compound  symmetry  functional  remark  harmonic average of the effective mass of holes over crystal directions [m_0]
Ba3 Nb1 O9 Sr1 Ta1  #156  PW91  doubtful  1.902